AlH2Cl* → AlH2* + Cl* on Ir(111); harmonic transition-state theory on RPBE//rev-vdW-DF2 (remark: the barrier may be far too high, as the path may not begin at the reactant's lowest pose); base-10 logarithm of the reactive sticking coefficient at 300 °C 0.0